{"compound": "In3Ga2N4As", "space_group": "R3m", "system": "+2.25% uniaxial strain along [0001]", "method": "HSE06", "density of electronic states g(E) within roughly 0.2 eV on either side of the Fermi level [states/eV per atom]": 0.051, "strain energy [meV/atom]": 4.864, "uniaxial stress (+ tensile, − compressive) [GPa]": 4.564}
{"compound": "Rb2CsKAg4S4", "space_group": "C2/m, no. 12", "method": "r2SCAN", "volume [Å³ per atom]": 27.3}
{"compound": "Y4Si3Ge5", "space_group": "C2, no. 5", "method": "PBEsol", "density of electronic states g(E) within roughly 0.4 eV on either side of the Fermi level [states/eV per atom]": 0.363, "highest zone-center phonon frequency of the computed cell [cm^-1]": 342.9, "energy relative to the composition-weighted average of YSi2 and YGe2 in their I41/amd forms [meV/atom]": 21.36}
{"compound": "GaAlAsN", "space_group": "P3m1", "method": "r2SCAN", "formation enthalpy [eV atom⁻¹]": -0.37}